First-principles data

rock salt calcia, under biaxial strain of -3.6% in the (110) plane; r²SCAN; mh* (harmonic average over directions) 0.874 m_e; strain energy 30.02 meV atom⁻¹; mean in-plane stress (negative in compression) -10.16 GPa
CN (space group Pnnm), under 4 GPa pressure; DFT-LDA; mh* (harmonic average over directions) 0.671 m_e
C₁₀H₁₅N₃O₈ (space group P1), under 2 GPa pressure; r²SCAN+D3(BJ) (remark: doubtful); mh* (harmonic average over directions) 6.901 m_e
MgBeSi₂As₄ (space group I4̄), (001) plane strained biaxially by -3%, remaining dimensions unchanged; DFT-LDA; mh* (harmonic average over directions) 0.251 m_e; strain energy 20.88 meV atom⁻¹; mean in-plane stress (negative in compression) -5.678 GPa
Pb2ZnO3 (space group P-3m1); LMBJ; mh* (harmonic average over directions) 0.442 m_e
ScAgSe₂ (space group P3̄m1), (101̄0) plane strained biaxially by +2.25%, remaining dimensions unchanged; mBEEF; mh* (harmonic average over directions) 0.359 m_e; strain energy 5.565 meV atom⁻¹; mean in-plane stress (negative in compression) 2.474 GPa
CuAgP₂O₄ (space group P1); r²SCAN (remark: doubtful); mh* (harmonic average over directions) 3.107 m_e
cubic strontium tin oxide, under biaxial strain of -1.5% in the (111) plane; GLLB-SC (remark: doubtful); mh* (harmonic average over directions) 1.233 m_e
C₂H₆Cl₅SeTa (space group Cmc2₁), under biaxial strain of -2% in the (001) plane; rVV10; mh* (harmonic average over directions) 3.060 m_e; strain energy 1.121 meV atom⁻¹; mean in-plane stress (negative in compression) -0.566 GPa
PbCd₃SeTe₃ (space group Pmm2); GLLB-SC (remark: doubtful); mh* (harmonic average over directions) 0.998 m_e
GeSb₄STe₆ (space group P3̄m1); r²SCAN (remark: doubtful: the gap is so narrow that the bands may be inverted); mh* (harmonic average over directions) 0.091 m_e
RbAgHgTe₂ (space group I4̄m2); mBEEF; mh* (harmonic average over directions) 0.984 m_e
LaSF (space group P4/nmm); mBJ; mh* (harmonic average over directions) 1.359 m_e
high-temperature hexagonal barium monoaluminate; GGA-PBEsol (remark: doubtful); mh* (harmonic average over directions) 3.257 m_e
beta-tellurium(IV) oxide (space group Pbca), +1.6% axial strain in the [001] direction; rev-vdW-DF2 (remark: doubtful); mh* (harmonic average over directions) 0.872 m_e
hexagonal LiO (space group P63/mmc), -4.5% biaxial strain in the (10-10) plane; HSE (remark: doubtful); mh* (harmonic average over directions) 1.750 m_e
Ga₂Al₂AsSb₃ (space group Fmm2), ordered, space group Amm2; GGA-PBEsol (remark: doubtful: the gap is so narrow that the bands may be inverted); mh* (harmonic average over directions) 0.120 m_e
zinc silicon nitride (space group R3m); GGA-PBEsol; mh* (harmonic average over directions) 0.563 m_e; isotropic shear modulus μ (Hill approximation) 93.66 GPa; E_Hill 240.5 GPa; C11 335.4 GPa; C12 122.4 GPa
BaBi₂HfO₆ (space group R3); r²SCAN (remark: doubtful); mh* (harmonic average over directions) 2.087 m_e
Ti₂SiGeO₈ (space group I4̄m2), at the lattice parameters of Zr₂SiGeO₈; r²SCAN; mh* (harmonic average over directions) 2.667 m_e; median optical excitation energy 5.216 eV
In₂Ga₃P₄Sb (space group Cm), -1.2% axial strain in the [010] direction; GGA-PBEsol; mh* (harmonic average over directions) 0.121 m_e; strain energy 1.147 meV atom⁻¹; longitudinal stress in uniaxial tension (+) or compression (−) -1.247 GPa
C₁₂H₆N₂O₂S (space group P2₁/c), under 6 GPa pressure; DFT-LDA; mh* (harmonic average over directions) 1.879 m_e
C₆H₁₀N₄O (space group P1̄), under 1 GPa pressure; EV93 (remark: doubtful); mh* (harmonic average over directions) 4.784 m_e
K₄LiCuAsBi (space group Cm); GGA-PBEsol (remark: doubtful); mh* (harmonic average over directions) 1.591 m_e